First-principles data

- VWBC in Pm: GGA-PBEsol (remark: doubtful: the cell and its end members may not have kept one structure) formation energy referenced to the Amm2 phases of VWB2 and VWC2 227.9 meV per atom
- V2W2B3C in Cm: PET-OMAD-S (machine-learned potential) (remark: doubtful: the cell and its end members may not have kept one structure) formation energy referenced to the Amm2 phases of VWB2 and VWC2 84.63 meV per atom